Simulation summary

CsNa2AsSe4 [I-42m]; AK13; computed band gap 2.20 eV
Ta4NbC5 [I4/m]; HISS; computed band gap 0.00 eV
Sn2H2Cl4 [P21/c], at 1 GPa; DD-RSH-CAM; computed band gap 5.53 eV
TaCo [No. 51], on the lattice of TaIr; r²SCAN; computed band gap 0.00 eV